First-principles data

PET-OMAD-S (machine-learned potential) run on RuPdInGa (Pmmm, orthorhombic) finished: min. optical phonon freq. at Γ (imag. as negative) = 98.17 cm-1
GGA-PBEsol run on rock-salt YSe (Fm-3m) finished: a = 5.692 Å, mass per unit volume = 6.047 g/cm^3, average nearest-neighbour interatomic distance = 2.846 Å, avg. distance from Y to its 6 NNs = 2.846 Å; vs expt.: a = 5.703 Å (rock-salt)
HSE run on TaRhRuCu (F-43m, cubic) (remark: without LO-TO splitting) finished: highest Γ-point phonon frequency = 206 cm-1
HSE run on BaNbCuAs2 (I-4m2) finished: N(E) within ~0.2 eV of E_F = 0.541 states/eV per atom
GGA-PBEsol run on LaCu4Ag2 (I4/mmm, tetragonal) finished: elastic tensor component C33 = 175.3 GPa, elastic tensor component C44 = 20.43 GPa, Poisson's ratio (Hill) = 0.372, longitudinal sound speed in the polycrystalline material = 4.046 km/s, polycrystalline transverse sound velocity = 1.827 km/s, elastic-constant Debye temperature T_D = 242.9 K
GGA-PBEsol run on KNaHgTe2 (I-4m2, tetragonal) finished: elastic tensor component C44 = 2.03 GPa, Poisson's ratio (Hill) = 0.367
TM run on LiAg (Fd-3m, cubic) (remark: doubtful: it includes the strain energy of another functional's geometry) finished: heat of formation = -0.1 eV/atom
rigid-ion Morse (force field) run on Mg2ZnO3 (I4/mmm, tetragonal) finished: atomic volume = 9 Å³ per atom
PET-OMat-S (machine-learned potential) run on CdZn3Se4 (R3m, rhombohedral) finished: heat of formation = -0.7 eV/atom
DFT-LDA run on CaRhO6I (P312) finished: m_e* = 0.95 m_0
r²SCAN run on Mg2Zn2S3Se (P3m1, trigonal) finished: heat of formation = -1.3 eV/atom
r²SCAN run on ScGaAl2N4 (P3m1, trigonal), -1% uniaxial strain along [0001] finished: E_strained − E_unstrained = 0.942 meV atom⁻¹, longitudinal stress in uniaxial tension (+) or compression (−) = -2.563 GPa
PET-MAD-S 1.6 (machine-learned potential) run on Nb3MoRu2 (Cmmm), +1.5% biaxial strain in the (001) plane (remark: without LO-TO splitting) finished: highest Γ-point phonon frequency = 220 cm-1
r²SCAN run on Ca2Sn3O8 (C2/m, monoclinic), at 15 GPa finished: a = 10.87 Å, lattice parameter b = 6.185 Å, lattice constant c = 5.198 Å, mass per unit volume = 5.751 g/cm^3, average nearest-neighbour interatomic distance = 2.052 Å, mean Sn-site bond distance (CN = 6) = 2.044 Å
PBEsol+D3 run on Cs2Ga2As2O (C2/m, monoclinic) finished: calculated direct band gap = 1.069 eV
HSE run on HfFe5 (F-43m), at 5 GPa finished: net spin moment = 2.0 μ_B/atom